According to PET-OMat-S (machine-learned potential), Zr₅SiN₈ (R3̄m) has an incompressibility of 193 GPa.
According to PET-OMAD-S (machine-learned potential), GeSi4 (Imma) has an incompressibility of 83 GPa.
At the PBEsol level, CrAl₅ (P6₃22) shows an incompressibility of 118 GPa.
At the PBEsol level, Cd₂Mg₃ZnS₂Se₄ (P1) shows an incompressibility of 55 GPa.
At the PBEsol level, Zn4Se3SF4 (P1) shows an incompressibility of 15 GPa.
At the MACE-MPA-0 (machine-learned potential) level, Li₂TlAsBr₆ (R3̄) shows an incompressibility of 15 GPa.
At the PBEsol level, In₃Ga₂AlSb₆ (P3m1) shows an incompressibility of 46 GPa.
According to MACE-MPA-0 (machine-learned potential), Sr₄PbS₅ (I4/m) has an incompressibility of 49 GPa.
At the PET-MAD-S 1.6 (machine-learned potential) level, Mo₂RhAl₉ (P312) shows an incompressibility of 119 GPa.
According to PBEsol, CuHg₂InSe₄ (I4̄2m) has an incompressibility of 57 GPa.
At the HISS level, MnAu2Ga (Fm-3m) shows an incompressibility of 110 GPa.
According to PBEsol, HfPdZnSi₂ (I4̄m2) has an incompressibility of 158 GPa.
At the PBEsol level, RbTlBa2Cl6 (R3) shows an incompressibility of 18 GPa.
According to PET-OMat-S (machine-learned potential), TaZrCrMo₃ (R3m) has an incompressibility of 206 GPa.
According to EAM (force field), Ag8CuNi (Cmmm) has an incompressibility of 111 GPa.
According to SevenNet-l3i5 (machine-learned potential), KZn₂Cd₂As₃ (R3̄m) has an incompressibility of 34 GPa.
According to PBEsol, Mg3ZnSe3Te (Cm) has an incompressibility of 47 GPa.
According to MACE-MPA-0+D3(BJ) (machine-learned potential), CsCoO₂ (P4/nmm) (remark: not the ground state) has an incompressibility of 54 GPa.
According to PET-OMat-S (machine-learned potential), Cs₅CuAs₂ (R3̄m) has an incompressibility of 14 GPa.
At the MACE-MPA-0 (machine-learned potential) level, TaMnRu₂ (P4/mmm) shows an incompressibility of 247 GPa.
According to PET-OMat-S (machine-learned potential), Li₂YScSe₄ (P2/m) has an incompressibility of 43 GPa.
At the AM05 level, Pb2Ag2SeTeF2 (P4mm) shows an incompressibility of 65 GPa.
At the r²SCAN level, Al₂BiSbO₈ (Cmmm) shows an incompressibility of 213 GPa.
At the PET-MAD-S 1.6 (machine-learned potential) level, LuIn₂GaN₄ (P3m1) shows an incompressibility of 140 GPa.